Simulation summary

At the r2SCAN level, Sc5HfN6 (C2/m) shows a ΔHf of -2.2 eV/atom.

At the rVV10 level, Fe2PtNiN (P4/mmm) shows a ΔHf of -0.1 eV/atom.